DFT results

Q: What does DFT (r2SCAN) give for Ba3LaZnWReO12 [No. 160]?
A: The density-of-states mass of conduction electrons is 7.2 m_e, the effective density of states in the conduction band at 300 K is 4.8e+20 cm^-3, the energy of the next conduction band above the lowest one is 0.25 eV, the effective mass of a hole (m*h) is 4.8 m_e, the valence-band density-of-states effective mass is 14 m_e and the effective density of states in the valence band at 300 K is 1.3e+21 cm^-3.

Q: What does r2SCAN+rVV10 give for C15H11NO4 [P-1]?
A: The density-of-states mass of conduction electrons is 4.1 m_e, the effective density of states in the conduction band at 300 K is 2.1e+20 cm^-3, the energy of the next conduction band above the lowest one is 0.18 eV, the effective mass of a hole (m*h) is 3.4 m_e, the valence-band density-of-states effective mass is 5.5 m_e and the effective density of states in the valence band at 300 K is 3.2e+20 cm^-3.

Q: What does r2SCAN+rVV10 give for Gd6NiCl10 [No. 2]?
A: The density-of-states mass of conduction electrons is 1.7 m_e, the effective density of states in the conduction band at 300 K is 5.7e+19 cm^-3, the energy offset of the next same-spin conduction band is 0.09 eV, the effective mass of a hole (m*h) is 1.8 m_e, the valence-band density-of-states effective mass is 2.6 m_e and the effective density of states in the valence band at 300 K is 1e+20 cm^-3.

Q: What does DFT (r2SCAN) give for ThTi2O6 [No. 15]?
A: The density-of-states mass of conduction electrons is 8.5 m_e, the effective density of states in the conduction band at 300 K is 6.2e+20 cm^-3, the energy of the next conduction band above the lowest one is 0.00 eV, the effective mass of a hole (m*h) is 3.9 m_e, the valence-band density-of-states effective mass is 7.3 m_e and the effective density of states in the valence band at 300 K is 5e+20 cm^-3.